Simulation summary

formula	space group	case	theory	remark	result
BAs	F-43m	Se on As's site at the coherent twin boundary on (111), a rotation twin, charge +1	r2SCAN (VASP)	not checked against measurements; uncertain by about 0.005 eV from the potential step across the fault	segregation energy (on the site nearest the fault plane, negative if bound, from the side of the polar fault on which the guest's energy is lower) 0.014 eV; segregation energy (on the lowest site near the fault, negative if bound, from the side of the polar fault on which the guest's energy is lower) -0.003 eV
O₂CH⁻ formation via Ga atom loss upon electron attachment to gas-phase Ga(O₂CH)	-	-	ωB97M-V//ωB97X-D3(BJ)	not checked against measurements	thermochemical threshold energy at 0 K 1.32 eV
amorphous-phase Ga₂O₃	-	O atom (of a hydroxyl; neighbours Ga at 1.85 Å (which has 4 O), Ga at 1.94 Å (5 O); H at 0.969 Å; 0.97 Å from the defect) at interstitial H (charge -1; as a hydroxyl; nearest metals Ga at 2.4 Å, Ga at 2.4 Å, Ga at 2.8 Å, Ga at 3.0 Å and Ga at 3.3 Å)	r²SCAN	not checked against measurements; a learned potential made the glass; metals trap two of the electrons, and in HSE06 such forms are almost never as stable as charge +1; includes a lasting rearrangement of the glass; without the cell's charged background, about 0.2 eV higher per unit of positive charge; with the core hole its sign may differ	initial-state O 1s binding-energy shift (relative to its element's mean in the defect-free film) 0.67 eV; initial-state O 1s binding-energy shift (relative to the same atom without the defect) 0.30 eV
gaseous CrCp⁻	-	anion of: (cyclopentadienyl)chromium	ωB97M-V//ωB97X-D3(BJ)	-	ground-state spin multiplicity 7
oxygen vacancy in amorphous In–Ga–Zn–O (In:Ga:Zn = 5:1:6)	-	model 3 (162 atoms/cell)	DD-PBE0	a learned potential made the glass; not checked against measurements	transition level below conduction band (+2/0, between each charge's most stable site) -0.14 eV
CCHCHCHCC adsorbed on Ir(211)	-	-	r2SCAN+rVV10//rev-vdW-DF2	the same calculation in rev-vdW-DF2 missed its lab check	formation energy (against CH4(g) and H2(g)) 6.24 eV
N DB with three Ga back bonds near the SiO₂/Al₀.₂₅Ga₀.₇₅N interfaces on the polar faces	-	1.0 Å into the Al0.25Ga0.75N from interface 2, the N face, (000-1), of Al0.25Ga0.75N against SiO2, total charge 0, reaction: N• + H2 → N-H + H	RPBE	one path at one site in one model; not checked against measurements	forward barrier 0.28 eV; reverse barrier 0.69 eV; reaction energy (final less initial state) -0.41 eV
the gas-phase silylation MoO2(acac)2 + Si2H6 → MoO2(SiH3)(acac) + SiH3OC(CH3)(CHC(CH3)(O))	-	acac: acetylacetonate	PBE0-D3(BJ)//ωB97X-D3(BJ)	not checked against measurements; part of the path wasn't followed, so the barrier may be higher	activation enthalpy at 298 K (from separated reactants, singlet path) 162.7 kJ/mol
HfO₂ (hafnium oxide)	-	O recoil, monoclinic baddeleyite structure, axes a < b < c, β = 99°, bonded to 4 Hf, 192-atom cell at 0 K, kicked along [0.17 -1 0.28], 30° from pointing at a bonded neighbour, on a line that passes 1.1 Å from the Hf atom 1.9 Å ahead	r2SCAN molecular dynamics	-	greatest kinetic energy of any other atom (after a recoil of 11.9 eV) 2.3 eV; greatest kinetic energy of any other atom (after a recoil of 17.2 eV) 3.9 eV; greatest kinetic energy of any other atom (after a recoil of 24.8 eV) 6.3 eV; greatest kinetic energy of any other atom (after a recoil of 29.7 eV) 6.9 eV; greatest kinetic energy of any other atom (after a recoil of 32.6 eV) 6.5 eV; greatest kinetic energy of any other atom (after a recoil of 35.7 eV) 7.6 eV
aqueous cleavage of the Si-O bond of Si(CH2SiH3)(OH)2-OSiH3 (a cluster model of a low-k film or a silane's monolayer) by H3PO4	-	microsolvated by 3 extra waters, 1 mol/L etchant, associative route	LC-ωPBE-D3(BJ)/SMD//B3LYP-D4	this method missed its lab check; the change with temperature is unreliable	log10 of the Eyring rate per bond in s⁻¹ (80 °C, 1 mol/L of etchant) -1.3; log10 of the Eyring rate per bond in s⁻¹ (160 °C, 1 mol/L of etchant) -0.8
CH₃CH₂NHCH₃ on Ni-terminated δ-Ni₂Si(100), axes b < a < c	-	-	rev-vdW-DF2	this method missed its lab check on binding energies	harmonic free energy of adsorption at 10 Pa (200 °C) -0.24 eV; harmonic free energy of adsorption at 10 Pa (300 °C) 0.02 eV; harmonic free energy of adsorption at 10 Pa (400 °C) 0.28 eV
PH₃ adsorbed on the clean C54 TiSi₂(001) surface	-	coverage 0.64 per nm², reacted: split into PH2 (on Si and Ti) and H (on Si and Ti), 1 P-H bond opened	RPBE	not checked against measurements; the thin slab distorts; the surface is metastable, as it has a lower form; other products may be lower	reactive adsorption energy from the gas (negative if exothermic) -0.82 eV
TaSi₂ (tantalum silicide)	#180	Si vacancy (V_Si)	r2SCAN + transition-state theory with r2SCAN vibrations	this method missed its lab check on diffusion in compounds	log10 of the defect's own diffusion coefficient in cm²/s at 300 °C (in the basal plane) -6.9
gas-phase reaction e + Ni(CO)₃(PF₃) → PF₃⁺ + Ni(CO)₃ + 2e	-	-	PBE0-D3(BJ)//ωB97X-D3(BJ)	not checked against measurements	thermochemical threshold energy at 0 K 12.33 eV
gas-phase dissociative electron attachment e⁻ + GeH3(iBu) → GeH3 + iBu⁻	-	-	PBE0-D3(BJ)//ωB97X-D3(BJ)	not checked against measurements	thermochemical threshold energy at 0 K 3.17 eV
zircon (ZrSiO₄)	-	P–vacancy defect pair (P_Si–V_Zr), charge -3, C2v symmetry, local vibrational mode: the highest of 2	r²SCAN	its lab check passed, but had no case like this	harmonic wavenumber 1196 cm-1
gaseous BH(NH3)	-	name: amminehydridoboron	ωB97M-V//ωB97X-D3(BJ)	not checked against measurements; a ground state's spin is unsure	vertical ionization energy 6.61 eV; adiabatic ionization energy 6.24 eV
a-Al₂O₃ slab with 7.2 surface OH per nm²	-	MoCl5 adsorbed on a full inhibitor layer of hexafluoroacetylacetone (enol) (bound by Hhfac + OH* → C5HO2F6* + H2O; 2.7 per nm²), less one molecule per cell,, 1.11 nm² supercell	transition-state theory on optB88-vdW//r2SCAN+rVV10	not checked against measurements; one patch of a glass that a learned potential made; the slab has a lower form; with estimated vibrations	Arrhenius activation energy of molecular desorption (400 °C) 0.94 eV; log10 of the rate constant of molecular desorption in s⁻¹ (250 °C) 9.0; log10 of the rate constant of molecular desorption in s⁻¹ (400 °C) 11.0; log10 of the rate constant of molecular desorption in s⁻¹ (550 °C) 12.3
first transition state in the aqueous oxidation of the Si-H bond of Si(SiH3)2(OH)-H (a cluster model of silicon) by H2O2	-	3 further explicit waters, etchant at 1 mol/L, multistep oxidation; at this point: Si-O forms and 3 H transfers	B3LYP-D4/C-PCM	-	Si-H distance (bond to the leaving group) 1.554 Å; magnitude of the imaginary frequency 558 cm-1; Si-O distance (forming bond) 1.895 Å; angle between the forming bond and the bond to the leaving group 173 degrees
N(CH₃)₃ on the Al/Co-terminated (110) surface of CoAl	-	-	detailed balance with unit sticking on optB88-vdW//rev-vdW-DF2	the same calculation in rev-vdW-DF2 missed its lab check on binding energies	log10 of the desorption rate constant in s⁻¹ (200 °C) 6.7; log10 of the desorption rate constant in s⁻¹ (300 °C) 8.4; log10 of the desorption rate constant in s⁻¹ (400 °C) 9.5
all-amorphous SiO₂-on-InGaZnO₄ stack	-	model's 3 O atoms bonded to two Ga, one In and one Zn in the amorphous InGaZnO4 in a stack	PBEsol on HSE06 geometries	atoms' shifts narrowly missed their lab check; one small model of the interface	mean initial-state O 1s binding-energy shift (relative to the mean line inside the amorphous InGaZnO4) -0.01 eV; lowest initial-state O 1s binding-energy shift (relative to the mean line inside the amorphous InGaZnO4) -0.19 eV; highest initial-state O 1s binding-energy shift (relative to the mean line inside the amorphous InGaZnO4) 0.32 eV
otherwise H-saturated Si(001)(2×1) containing rebonded SB steps	-	reaction GeH4(g) → GeH3* + H* (dissociative adsorption) at the two atoms of the upper terrace's last dimer (bare Si and bare Si), 4.73 nm² surface cell	transition-state theory on rev-vdW-DF2//r2SCAN+rVV10	r2SCAN+rVV10 missed its lab check on barriers	log10 of the rate of crossing the barrier in s⁻¹ (from the gas at 1 Torr, per free site, 400 °C) 2.0; log10 of the rate of crossing the barrier in s⁻¹ (from the gas at 1 Torr, per free site, 600 °C) 2.2; log10 of the rate of crossing the barrier in s⁻¹ (from the gas at 1 Torr, per free site, 800 °C) 2.4; log10 of the rate of crossing the barrier in s⁻¹ (from the gas at 1 Torr, per free site, 1000 °C) 2.5; log10 of the rate constant of crossing the barrier in s⁻¹ (from the adsorbed state, 400 °C) 10.1
K₂Ni₁₂As₇ (potassium nickel arsenide)	#174	after r2SCAN structural relaxation	PBEsol + Boltzmann transport with a constant mean free path	the same calculation in r2SCAN missed its lab check; the mean Hall coefficient's sign depends on the scattering that is assumed; so anisotropic that a polycrystal's value can lie far from the mean	apparent carrier density from the size of the mean Hall coefficient at 295 K 3.73 ×10²² cm⁻³; Hall mobility at 295 K per nm of mean free path 0.801 cm²/(V s)
single Cl adsorbate per surface cell on the (110) surface of CsCl-type RuAl	-	surface area per cell: 101 Å²	LAK + Boltzmann transport	the same calculation in r2SCAN missed its lab check on pure metals	diffuseness 1 - p of electron scattering (share of drift momentum lost, 0 if specular) 0.522; added resistivity times thickness per surface of a thick film (averaged over current directions) 5.72 μΩ cm nm; added resistivity times thickness per surface of a thick film (current along [001]) 1.71 μΩ cm nm; added resistivity times thickness per surface of a thick film (current along [1-10]) 9.74 μΩ cm nm; diffuse-scattering cross-section per defect 11.5 Å²; rise in resistivity times thickness over the clean surface's, scaled to one defect per nm² 1.26 μΩ cm nm
adsorbed H₂O₂ on bare Cu(111)	-	coverage 1.14 per nm², reacted: split into 2 × OH (on Cu), 1 O-O bond opened	RPBE	the same calculation in r2SCAN+rVV10 missed its lab check; other products may be lower	reactive adsorption energy from the gas (negative if exothermic) -2.79 eV
SiO₂ on (001) silicon	-	O atom (bonded to 1 Si at 1.64 Å and 1 As at 1.80 Å with an angle of 134°; bonded to the added As; 1.9 Å into the amorphous SiO2 from the interface) at a Si dangling bond (backed by three O) with As in place of the Si (charge 0; 3.0 Å into the amorphous SiO2 from the interface) in a stack	HSE06 ΔSCF	atoms' shifts narrowly missed their lab check; one small model of the interface	core-level O 1s binding-energy shift (relative to the mean line inside the amorphous SiO2 without the defect) -1.14 eV
dissociation of adsorbed CH₃CH₂CH₂ into CH₃CH₂CH* and H* on Al-terminated Al₃Ta(110)	-	-	rev-vdW-DF2	this method missed its lab check	activation barrier from the adsorbed reactant 1.54 eV
B20 PtAl	#198	single-crystalline, (110) top surface, I ∥ [001], specularity parameter p = 0 at all surfaces	r2SCAN + a Boltzmann size-effect model	not checked against measurements; its bulk resistivity comes from a calculation that missed its lab check; leaves out conduction by topological surface states	square-wire resistivity at 295 K (5 nm wide) 96.8 μΩ cm; square-wire resistivity at 295 K (10 nm wide) 61.4 μΩ cm; square-wire resistivity at 295 K (20 nm wide) 42.2 μΩ cm
exchange reaction In(CH₃)₃(g) + Al(C₂H₅)₃(g) → In(C₂H₅)(CH₃)₂(g) + Al(C₂H₅)₂(CH₃)(g)	-	-	ωB97M-V//ωB97X-D3(BJ)	not checked against measurements	reaction enthalpy at 298 K -2.0 kJ/mol; Gibbs energy of reaction at 100 °C and 1 bar -7.0 kJ/mol; Gibbs energy of reaction at 200 °C and 1 bar -8.5 kJ/mol; Gibbs energy of reaction at 300 °C and 1 bar -9.9 kJ/mol; Gibbs energy of reaction at 400 °C and 1 bar -11.4 kJ/mol
TiCl₄ on Si₀.₅Ge₀.₅(100) whose Si–Ge dimers carry OH on Si and H on Ge, alternating sides along the row	-	intact molecule, surface coverage 0.82 nm^-2	ωB97M-V//r2SCAN+rVV10	not checked against measurements; one random arrangement of the alloy	adsorption energy (negative if bound) -0.96 eV
gas-phase reaction B(allyl)Me2 → BMe2 + allyl	-	-	a collision-limit estimate on r2SCAN-D4//PBE0-D3(BJ)	not checked against measurements	log10 of an upper bound on the high-pressure rate constant in s⁻¹ (200 °C) -16.9; log10 of an upper bound on the high-pressure rate constant in s⁻¹ (300 °C) -10.6; log10 of an upper bound on the high-pressure rate constant in s⁻¹ (400 °C) -6.2
a 4-atom W cluster on α-cristobalite SiO2(101) with 4.9 Cl per nm²	-	lowest form found, unreacted with the surface	rev-vdW-DF2	the same calculation in r2SCAN+rVV10 missed its lab check; may include a change of the surface itself; rests on an intact structure that is metastable against reacting with the surface	binding energy per atom against isolated adatoms (positive if bound) 4.26 eV; energy to detach one atom as an isolated adatom 6.50 eV; energy per atom relative to the bulk metal 4.16 eV; binding energy per atom against free atoms (positive if bound) 4.57 eV; energy to split into adsorbed clusters of 2 and 2 atoms 6.66 eV